r2SCAN run on C-type yttrium oxide, pair made of substitutional nitrogen on the oxygen site and substitutional aluminum on the yttrium site (NO–AlY), charge +3, C1 symmetry, local vibrational mode: the 5th highest of 6 finished: angle of the motion from a ⟨110⟩ direction (for the defect's N) = 14 degrees